First-principles data

| Formula | Symmetry | System | Functional | Volume [Å³ per atom] |
|---|---|---|---|---|
| ordered Mg₀.₃₇₅Zn₀.₆₂₅O | P3m1 | under biaxial strain of -1% in the (11-20) plane | rigid-ion Morse (force field) | 11.7 |
| Li₄MgZnSiGeO₈ | Pm | at 4.5 GPa | rigid-ion Morse (force field) | 10.2 |